First-principles data

Q: What does r2SCAN + transition-state theory give for H at an interstitial site in amorphous In-Ga-Zn oxide (In:Ga:Zn = 5:1:3 at. ratio) (model 1 (168 atoms/cell)) (remark: a learned potential made the glass; not checked against measurements)?
A: The ratio of the proton's diffusivity to the deuteron's (at 100 °C) is 1.5, the ratio of the proton's diffusivity to the deuteron's (at 200 °C) is 1.5, the ratio of the proton's diffusivity to the deuteron's (at 300 °C) is 1.5 and the ratio of the proton's diffusivity to the deuteron's (at 400 °C) is 1.4.

Q: What does r2SCAN + transition-state theory give for interstitial H in amorphous In-Ga-Zn oxide (In:Ga:Zn = 2:1:1) (171-atom sample no. 8) (remark: a learned potential made the glass; not checked against measurements)?
A: The ratio of the proton's diffusivity to the deuteron's (at 100 °C) is 2.3, the ratio of the proton's diffusivity to the deuteron's (at 200 °C) is 1.9, the ratio of the proton's diffusivity to the deuteron's (at 300 °C) is 1.7 and the ratio of the proton's diffusivity to the deuteron's (at 400 °C) is 1.5.

Task: estimate the r2SCAN + transition-state theory result for interstitial hydrogen in amorphous indium zinc oxide (In:Zn = 1:1) (model 5 (162 atoms/cell)) (remark: a learned potential made the glass; not checked against measurements).
Answer: ratio of the proton's diffusivity to the deuteron's (at 100 °C) 2.0, ratio of the proton's diffusivity to the deuteron's (at 200 °C) 1.7, ratio of the proton's diffusivity to the deuteron's (at 300 °C) 1.5 and ratio of the proton's diffusivity to the deuteron's (at 400 °C) 1.4

Task: estimate the r2SCAN + transition-state theory result for interstitial hydrogen in amorphous indium gallium oxide (In:Ga = 1:1) (model 1 (180 atoms/cell)) (remark: a learned potential made the glass; not checked against measurements).
Answer: ratio of the proton's diffusivity to the deuteron's (at 100 °C) 2.9, ratio of the proton's diffusivity to the deuteron's (at 200 °C) 1.9, ratio of the proton's diffusivity to the deuteron's (at 300 °C) 1.5 and ratio of the proton's diffusivity to the deuteron's (at 400 °C) 1.4

Task: estimate the r2SCAN + transition-state theory result for interstitial hydrogen in amorphous indium zinc oxide (In:Zn = 1:5) (model 5 (150 atoms/cell)) (remark: a learned potential made the glass; not checked against measurements).
Answer: ratio of the proton's diffusivity to the deuteron's (at 100 °C) 1.2, ratio of the proton's diffusivity to the deuteron's (at 200 °C) 1.3, ratio of the proton's diffusivity to the deuteron's (at 300 °C) 1.3 and ratio of the proton's diffusivity to the deuteron's (at 400 °C) 1.3

Q: What does r2SCAN + transition-state theory give for H at an interstitial site in amorphous In-Ga-Zn oxide (In:Ga:Zn = 1:3:2 at. ratio) (model 1 (168 atoms/cell)) (remark: a learned potential made the glass; not checked against measurements)?
A: The ratio of the proton's diffusivity to the deuteron's (at 100 °C) is 1.9, the ratio of the proton's diffusivity to the deuteron's (at 200 °C) is 1.7, the ratio of the proton's diffusivity to the deuteron's (at 300 °C) is 1.5 and the ratio of the proton's diffusivity to the deuteron's (at 400 °C) is 1.5.

Q: What does r2SCAN + transition-state theory give for interstitial H in loosely packed, low-density amorphous InGaZnO4 (5.53 g/cm³) (model 5 (168 atoms/cell)) (remark: a learned potential made the glass; not checked against measurements)?
A: The ratio of the proton's diffusivity to the deuteron's (at 100 °C) is 1.3, the ratio of the proton's diffusivity to the deuteron's (at 200 °C) is 1.3, the ratio of the proton's diffusivity to the deuteron's (at 300 °C) is 1.3 and the ratio of the proton's diffusivity to the deuteron's (at 400 °C) is 1.3.

Q: What does r2SCAN + transition-state theory give for interstitial hydrogen in amorphous indium tungsten oxide (In:W = 14:1) (model 1 (156 atoms/cell)) (remark: a learned potential made the glass; not checked against measurements)?
A: The ratio of the proton's diffusivity to the deuteron's (at 100 °C) is 1.1, the ratio of the proton's diffusivity to the deuteron's (at 200 °C) is 1.2, the ratio of the proton's diffusivity to the deuteron's (at 300 °C) is 1.2 and the ratio of the proton's diffusivity to the deuteron's (at 400 °C) is 1.3.

Task: estimate the r2SCAN + transition-state theory result for interstitial hydrogen in amorphous gallium zinc oxide (Ga:Zn = 1:2) (model 7 (156 atoms/cell)) (remark: a learned potential made the glass; not checked against measurements).
Answer: ratio of the proton's diffusivity to the deuteron's (at 100 °C) 1.4, ratio of the proton's diffusivity to the deuteron's (at 200 °C) 1.5, ratio of the proton's diffusivity to the deuteron's (at 300 °C) 1.4 and ratio of the proton's diffusivity to the deuteron's (at 400 °C) 1.4

Q: What does r2SCAN + transition-state theory give for H at an interstitial site in amorphous In-Ga-Zn oxide (In:Ga:Zn = 1:1:2 at. ratio) (model 3 (162 atoms/cell)) (remark: a learned potential made the glass; not checked against measurements)?
A: The ratio of the proton's diffusivity to the deuteron's (at 100 °C) is 2.2, the ratio of the proton's diffusivity to the deuteron's (at 200 °C) is 1.9, the ratio of the proton's diffusivity to the deuteron's (at 300 °C) is 1.8 and the ratio of the proton's diffusivity to the deuteron's (at 400 °C) is 1.6.

Q: What does r2SCAN + transition-state theory give for interstitial hydrogen in amorphous gallium zinc oxide (Ga:Zn = 1:5) (model 2 (150 atoms/cell)) (remark: a learned potential made the glass; not checked against measurements)?
A: The ratio of the proton's diffusivity to the deuteron's (at 100 °C) is 2.3, the ratio of the proton's diffusivity to the deuteron's (at 200 °C) is 1.9, the ratio of the proton's diffusivity to the deuteron's (at 300 °C) is 1.8 and the ratio of the proton's diffusivity to the deuteron's (at 400 °C) is 1.7.

Q: What does r2SCAN + transition-state theory give for interstitial hydrogen in amorphous indium gallium oxide (In:Ga = 2:1) (model 8 (180 atoms/cell)) (remark: a learned potential made the glass; not checked against measurements)?
A: The ratio of the proton's diffusivity to the deuteron's (at 100 °C) is 2.1, the ratio of the proton's diffusivity to the deuteron's (at 200 °C) is 1.9, the ratio of the proton's diffusivity to the deuteron's (at 300 °C) is 1.8 and the ratio of the proton's diffusivity to the deuteron's (at 400 °C) is 1.7.